Computed values

LaPdP (space group P6_3/mmc, #194); hybrid DFT (HSE06); calculated band gap 0.00 eV
PbTi3O7 (space group P2_1/m, #11), Sc-on-Ti substitution (Sc_Ti) (site 3 of 3), 1 in every 12 substituted; hybrid DFT (HSE06); calculated widest gap near the Fermi level 2.990 eV; calculated gap between filled and empty levels 0.000 eV
TaW6 (space group I4/mmm, #139), (101) surface plane, 9.4-Å-thick slab; hybrid DFT (HSE06) (remark: doubtful: it includes the strain energy of another functional's geometry); surface energy 4.42 J/m²
Be3N2 (space group P63/mmc), (10-10) surface, 9.8 Å film; r2SCAN+D3(BJ)-ATM; ionization energy 5.15 eV
Sn2Ge2SSe7 (space group P3m1, #156), neutral Se vacancy (V_Se) (site 6 of 7), vs. pure elements, 36 atoms/cell; HSE06+D3(BJ) (remark: doubtful: it includes the strain energy of another functional's geometry); formation energy 1.70 eV
Zr3Ge2 (space group P4/mbm, #127), neutral Zr vacancy (V_Zr) (4-fold site), 30-site supercell, μ_Zr at the Zr-rich limit; DFT (r2SCAN); formation energy 3.11 eV
Be2CdZn2Se5 (space group R3m, #160), neutral native Be interstitial (Be_i), supercell size: 40 atoms; r2SCAN0+SOC; calculated gap between filled and empty levels 1.832 eV
MgCd5S6 (space group P3m1, #156), Se-on-S substitution (Se_S) (site 2 of 6), 1 in every 18 substituted; DFT (r2SCAN); substitution energy 0.18 eV